When the reaction (EtCp)* → cyclo[C(CH2CH2)CHCHCHCH]* + H* on Ir(100) is calculated with r²SCAN+rVV10//rev-vdW-DF2 (remark: not checked against measurements), the ΔE of reaction with adsorbates at infinite separation is -0.63 eV.
When the splitting of adsorbed cod into adsorbed cyclo[CH2CH2CHCHCH2CHCHCH] and adsorbed H on Rh(100) (cod: 1,5-cyclooctadiene) is calculated with RPBE//rev-vdW-DF2 (remark: not checked against measurements), the ΔE of reaction with adsorbates at infinite separation is -0.41 eV.
We ran PBE0-D3(BJ) on r²SCAN+rVV10 geometries on the reaction As-Se + HF → As-F + H-Se of one molecule with one As-Se bond in a-As2Se3 (mean value for 3 representative bonds) (remark: the same calculation in r2SCAN+rVV10 missed its lab check on reaction energies; a learned potential made the glass) and found that its reaction energy relative to the gas-phase molecule and the pristine glass (negative = exothermic) is 0.53 eV.
When the reaction Al(acac)I2* → AlI2* + acac* on Al/Cu-terminated θ-CuAl2(101) (acac: acetylacetonate) is calculated with optB88-vdW//rev-vdW-DF2 (remark: this method puts whole depositions too far uphill), the ΔE of reaction with adsorbates at infinite separation is 0.15 eV.
We ran rev-vdW-DF2 on the surface reaction COOH_ads → CO2_ads + H_ads on HfN(100), Hf/N termination (remark: not checked against measurements) and found that its ΔE of reaction with adsorbates at infinite separation is -0.57 eV.
We ran RPBE//r²SCAN+rVV10 on the etch step (*Ge)2GeF2 + F(g) → (*Ge)GeF3 + *Ge• (F• breaking the Ge-Ge back bond; once the site has reacted with 1 F2) on (2×1)-reconstructed Ge(100) carrying one F on every dimer atom (cell area 1.28 nm²) (remark: not checked against measurements; its electronic state is in doubt) and found that its reaction energy relative to the separated reactants is -2.88 eV.
We ran r²SCAN+rVV10//rev-vdW-DF2 on the loss of one H atom from adsorbed CH3CH2OH to the Mo(110) surface, leaving CH3CHOH* and H*, at an iodine precoverage of 5.3 atoms per nm² (A = 1.12 nm²) (remark: not checked against measurements; the layer rearranges into a higher form than its reference, and a lower one may exist) and found that its ΔE of reaction with adsorbates at infinite separation is 0.38 eV.
When the reaction C2H6* → C2H5* + H* on Al-terminated Ni2Al3(10-11) is calculated with optB88-vdW//rev-vdW-DF2 (remark: not checked against measurements), the ΔE of reaction with adsorbates at infinite separation is -0.51 eV.
We ran RPBE//r²SCAN+rVV10 on the reaction Mg(C5H5)2(g) → MgC5H5* + C5H5* (dissociative adsorption; MgC5H5 goes to the N atom and C5H5 to the Ga atom) at two top atoms that face each other across a trough (bare Ga and bare N) on bare GaN(10-10) surface (surface supercell of 1.32 nm²) (remark: not checked against measurements) and found that its reaction energy from separated reactants to product is -0.42 eV.
When the etch step *RuCl2 + *Cl → RuCl3(g) (the Ru is an adatom, and takes Cl from the terrace) on RuAl(110) with 4.0 chlorine atoms per square nanometre on the terrace (cell area 1.00 nm²) is calculated with r²SCAN+rVV10 (remark: not checked against measurements; its electronic state is in doubt; r2SCAN+rVV10's magnetism here may be an artefact; the open-shell product is less sure), the reaction energy including product desorption is 5.23 eV, the E_des(product) is 4.36 eV and the energy to desorb the gaseous product from its lowest-energy adsorbed form found is 4.72 eV.
When the CO(a) → C(a) + O(a) step on a NiAl(100) slab with Al termination is calculated with optB88-vdW//rev-vdW-DF2 (remark: not checked against measurements), the ΔE of reaction with adsorbates at infinite separation is -1.84 eV.
When the reaction HCHO* → HCO* + H* on Si-terminated HfSi(210) (axes b < c < a) is calculated with rev-vdW-DF2 (remark: not checked against measurements), the ΔE of reaction with adsorbates at infinite separation is 0.21 eV.
When the reaction ZrBr4* + AlH3* → AlH3Br* + ZrBr3* on Al-terminated D023-ZrAl3(110) is calculated with r²SCAN+rVV10//rev-vdW-DF2 (remark: this method puts whole depositions too far uphill), the ΔE of reaction with adsorbates at infinite separation is 0.76 eV.
When the reaction Si-O + HCl → Si-Cl + H-O of one molecule with one Si-O bond in a-Zn2SiO4 (at a representative 1.65 Å Si–O bond, with the attacked Si coordinated by 4 O, and the leaving O by 1 Si and 2 Zn at 117° and 134° to that bond) is calculated with PBE0-D3(BJ) on r²SCAN+rVV10 geometries (remark: the same calculation in r2SCAN+rVV10 missed its lab check on reaction energies; a learned potential made the glass; other bonds change too; the search is unsure in glasses with a metal; the molecule splits at another bond first; the attacked bond doesn't fully break), the reaction energy relative to the gas-phase molecule and the pristine glass (negative = exothermic) is 2.20 eV.
When the surface reaction WOCl4(ad) → WCl4(ad) + O(ad) on the Si termination of tetragonal WSi2(112) in the presence of preadsorbed Si (14.5 atoms per nm²) (A = 1.24 nm²) is calculated with r²SCAN+rVV10//rev-vdW-DF2 (remark: this method puts whole depositions too far uphill; the surface itself rearranges; the layer rearranges into a lower form than its reference; an adsorbed state may be short-lived; the search may have missed a lower arrangement of the layer), the ΔE of reaction with adsorbates at infinite separation is -1.35 eV.
When the reaction Ti-O + NH3 → Ti-NH2 + H-O of one molecule with one Ti-O bond in a-TiSi2O6 (single 1.82 Å bond picked for low TS energy, attacked Ti 4-fold coordinated by O, leaving O 2-fold coordinated by Ti, bond angle at that O 131°) is calculated with r²SCAN on r²SCAN+rVV10 geometries (remark: the same calculation in r2SCAN+rVV10 missed its lab check on reaction energies; a learned potential made the glass; other bonds change too; the search is unsure in glasses with a metal), the reaction energy relative to the gas-phase molecule and the pristine glass (negative = exothermic) is 0.02 eV.
When the reaction Si-CH3 + HBr → Si-Br + CH4 of one molecule with one Si-CH3 bond in organosilicate glass (SiCOH) with CH3/Si = 1/3 (Si30C10O55H30 model) (mean value for 3 representative bonds) is calculated with r²SCAN+rVV10 (remark: this method missed its lab check on reaction energies; the glass is a bond-switching model), the energy change on reaction (starting from the free gas and the empty glass, by-product lost to the gas phase, negative if energetically favoured) is -0.92 eV.
When the reaction Al(acac)(CH3)* → Al(CH3)* + acac* on Al/Cu-terminated η2-CuAl(001) (axes b < c < a) (acac: acetylacetonate) is calculated with r²SCAN+rVV10//rev-vdW-DF2 (remark: this method puts whole depositions too far uphill), the ΔE of reaction with adsorbates at infinite separation is 1.49 eV.
We ran rev-vdW-DF2//r²SCAN+rVV10 on the reaction O-H* + Zr(NMe2)4 → O-Zr(NMe2)3* + HNMe2 (first ligand exchange) on wurtzite ZnO(10-10) surface, hydroxylated to 3.0 terminal OH nm⁻² and 3.0 bridging OH nm⁻², with 3.0 H2O nm⁻² (surface supercell of 1.34 nm²) (remark: not checked against measurements) and found that its E(separated products) − E(separated reactants) is -1.29 eV, its overall reaction energy at the best site found, separated reactants to separated products is -1.46 eV, its pre-desorption reaction energy, from separated reactants to adsorbed products is -1.34 eV and its energy required to desorb the gaseous product is 0.05 eV.
We ran RPBE//r²SCAN+rVV10 on the reaction SiH3(NSi2H6) → SiH3* + NSi2H6* (dissociative adsorption) on clean TiN(100) (surface supercell of 1.16 nm²) (remark: not checked against measurements; its electronic state is in doubt) and found that its E(product, best site found) − E(separated reactants) is 0.19 eV.
We ran r²SCAN+rVV10//rev-vdW-DF2 on the reaction TaH3(NH3)Cp2* → TaH2(NH3)Cp2* + H* on N-terminated ε-TaN(10-11) (remark: this method puts whole depositions too far uphill; an adsorbate's ring lies on the surface, and has nearly left its metal) and found that its ΔE of reaction with adsorbates at infinite separation is -1.50 eV.
We ran PBE0-D3(BJ) on r²SCAN+rVV10 geometries on the reaction Si-C + H2S → Si-SH + H-C of one molecule with one Si-C bond in OSG (SiCOH) with a Si-CH2-Si to Si-O-Si ratio of 1:3 (Si32C16O48H32 cell) (lowest located in a site search for this bond type) (remark: the same calculation in r2SCAN+rVV10 missed its lab check on reaction energies; the glass is a bond-switching model) and found that its reaction energy relative to the gas-phase molecule and the pristine glass (negative = exothermic) is -0.74 eV.
We ran r²SCAN+rVV10 on the etch step (*O)3Si(NH2) + HCl(g) → (*O)2SiCl(NH2) + *OH (HCl breaking the Si-O back bond) on α-cristobalite SiO2(101) with 4.9 NH2 per nm² (1.63 nm² cell) (remark: not checked against measurements; the surface is metastable, as it has a lower form) and found that its product energy relative to the separated reactants is 0.73 eV and its E(product) − E(separated reactants) at the best site found is 0.09 eV.
We ran r²SCAN+rVV10//rev-vdW-DF2 on the reaction CH3* → CH2* + H* on Si-terminated NiSi2(111) precovered with 5.2 CH3 per nm² (A = 1.15 nm²) (remark: not checked against measurements) and found that its ΔE of reaction with adsorbates at infinite separation is 0.79 eV.